Computed values

At the rev-vdW-DF2 level, the reaction Al(acac)I2* → AlI2* + acac* on Al/Cu-terminated η2-CuAl(001) (axes b < c < a) (acac: acetylacetonate) shows a stretched Al-O bond length in the TS geometry (bond breaking) of 2.96 Å, a ν‡ (magnitude of the imaginary frequency, fixed slab) of 45 cm^-1, a net adsorbate charge at the transition state from Bader analysis of -0.95 e and a zero-point energy contribution to the forward activation barrier of -0.01 eV.
At the rev-vdW-DF2 level, the reaction Al(hfac)Cl2* → AlCl2* + hfac* on Al/Cu-terminated θ-CuAl2(101) (hfac: hexafluoroacetylacetonate) (remark: DFT didn't follow the whole path) shows a stretched Al-O bond length in the TS geometry (bond breaking) of 1.79 Å, a ν‡ (magnitude of the imaginary frequency, fixed slab) of 58 cm^-1, a net adsorbate charge at the transition state from Bader analysis of -1.44 e and a zero-point energy contribution to the forward activation barrier of -0.04 eV.